| Compound | Space group | System | Theory | Remark | Result |
|---|---|---|---|---|---|
| Be3RuCo2 | C2/m, no. 12 | (0 1 0) slab | r²SCAN | - | WF 4.74 eV |
| Zr2P4O11F6 | C2/m, no. 12 | (0 0 1) slab | r2SCAN+rVV10 | - | surface formation energy 0.16 J/m^2 |
| BaCaCl4F16 | I-4 | - | HSE | - | calculated VBM–CBM gap 5.24 eV |
| Cs2ZnGe4S10 | I-4 | (112) surface | r²SCAN | perhaps lowered by a distortion | surface formation energy 0.21 J/m^2 |
| Mg3O2S | Pmm2, no. 25 | - | r2SCAN+rVV10 | - | E_f -2.50 eV atom⁻¹ |
| CuNiF7 | P-1 | - | HSE | - | calculated VBM–CBM gap 1.87 eV |
| NiLaSb2 | P4/nmm, no. 129 | - | r2SCAN+rVV10 | - | mean atomic volume 24.3 Å3/atom |
| La3Co2C3 | Cm | - | r²SCAN | - | largest atomic magnetic moment 1.22 μB; volume magnetization μ_0M 0.00 T; magnitude of the spin polarisation of the Fermi-level density of states 0.00 %; energy of the lowest non-ferromagnetic order relative to the ferromagnetic state -77 meV per magnetic atom |
| BiIn2Au | R-3m, no. 166 | - | r2SCAN+rVV10 | - | magnetization M 0.00 μB/atom |
| Ga2MgGeO6 | P2/c, no. 13 | - | r²SCAN | - | E_f -2.16 eV atom⁻¹ |
| Ge3ReO8 | Pmn21, no. 31 | - | HSE | - | calculated direct gap E_g^dir 1.67 eV; crystallographic density D_x 7.57 g/cm3; ΔE vs. competing phases 39 meV/atom |
| Rh3SbTe5 | Cm, no. 8 | - | r2SCAN+rVV10 | - | mean atomic volume 23.6 Å3/atom |
| ZrFe2S7 | Cm, no. 8 | - | r2SCAN+rVV10 | - | crystallographic density D_x 3.50 g/cm3; ΔE vs. competing phases 222 meV/atom; E_coh per atom 4.43 eV atom⁻¹; Fermi-level density of states 0.30 per eV per atom |
| SnIr5Sc2B2 | P4/mbm, no. 127 | (3 1 1) slab | r²SCAN | - | WF 4.59 eV |
| CrSeI | Pmmn, no. 59 | start: HSE06 | DFT (HSE06) | - | energy gap E_g of the HSE06 starting point for one-shot GW 0.94 eV |
| Ag9Zr2As5 | P21/m, no. 11 | non-spin-polarized | r2SCAN+rVV10 | - | E_f -0.29 eV atom⁻¹ |
| VO(AsO4) | Cc | - | DD-r2SCANH with spin-orbit coupling | - | DD-r²SCANH E_g(min. direct) − E_g(fundamental) 0.00 eV |
| Nb2SnO5 | P2/c, no. 13 | - | r2SCAN+rVV10 | - | mean atomic volume 13.9 Å3/atom |
| CuSi3 | Pmma, no. 51 | - | r²SCAN | - | E_f 0.02 eV atom⁻¹ |
| AlBe6Fe6 | R-3m, no. 166 | - | r²SCAN | - | magnetization M 1.14 μB/atom |
| Sc2Se3 | Fddd, no. 70 | - | diffusion Monte Carlo on cohesion (with LDA's fixed nodes, against r2SCAN) | - | DMC correction to the cohesive energy -0.11 eV atom⁻¹ |
| W2InYN6 | P21/c, no. 14 | - | r²SCAN | - | mean atomic volume 14.7 Å3/atom |
| HfGe4Bi5 | Pm, no. 6 | - | r2SCAN+rVV10 | - | ΔE vs. competing phases 100 meV/atom; Fermi-level density of states 0.22 per eV per atom |
| Y3Rh2Sb3 | R-3m | - | r²SCAN | - | crystallographic density D_x 7.30 g/cm3; E_coh per atom 4.94 eV atom⁻¹; Fermi-level density of states 0.428 per eV per atom |